{"compound": "ZrSnSe4", "system": "sheet, +0.5% biaxial strain in its plane", "method": "DFT-LDA", "remark": "doubtful", "work function [eV]": 6.20}
{"compound": "trigonal CrCdO6I", "space_group": "#162", "method": "r2SCAN meta-GGA", "remark": "doubtful", "density of states within about 0.4 eV of the Fermi level [states/eV per atom]": 0.403, "spin polarisation near the Fermi level [%]": 70.80, "energy relative to the P312 order [meV/atom]": 329.4}
{"compound": "orthorhombic Mn3FeZn2Al2", "space_group": "#69", "method": "optPBE-vdW", "volume [Å³ per atom]": 13.2}
{"compound": "CV2", "space_group": "P-3m1", "method": "HISS", "density of states within about 0.2 eV of the Fermi level [states/eV per atom]": 0.278, "mean Fermi velocity [10⁵ m/s]": 3.119}
{"compound": "cubic TiPtNiMg", "space_group": "#216", "method": "LAK", "density of states within about 0.2 eV of the Fermi level [states/eV per atom]": 0.706, "mean Fermi velocity [10⁵ m/s]": 3.970}
{"compound": "Ti6MoCu", "space_group": "Cmmm", "method": "DFT-LDA", "density of states within about 0.4 eV of the Fermi level [states/eV per atom]": 1.339}
{"compound": "rhombohedral BiGa2FeO6", "space_group": "#146", "method": "TASK", "remark": "not the ground state", "magnetic moment [μB per atom]": 0.50}
{"compound": "orthorhombic ordered Mg0.5Hg0.5S", "space_group": "#26", "method": "DFT (PBEsol)", "transverse speed of sound in a polycrystal [km/s]": 1.805, "elastic Debye temperature [K]": 210.3}
{"compound": "rhombohedral PbMn6Te7", "space_group": "#160", "method": "DFT (PBEsol)", "remark": "doubtful", "density [g/cm³]": 5.309, "mean distance to the nearest neighbour [Å]": 2.713, "lattice constant a [Å]": 4.452, "lattice constant c [Å]": 78.16, "mean distance from the Mn site to its 4 nearest neighbours [Å]": 2.700}
{"compound": "tetragonal TiNi2Pt", "space_group": "#123", "system": "-3% biaxial strain parallel to (001)", "method": "N12", "mean Fermi velocity [10⁵ m/s]": 2.730, "energy relative to the unstrained cell [meV/atom]": 26.54, "mean in-plane stress, positive in tension [GPa]": -11.80}
{"compound": "tetragonal MgScGa6", "space_group": "#123", "method": "DFT-LDA", "density of states within about 0.2 eV of the Fermi level [states/eV per atom]": 0.493}
{"compound": "orthorhombic VMoPt4", "space_group": "#47", "method": "MACE-MPA-0 (machine-learned potential)", "formation energy [eV per atom]": -0.45}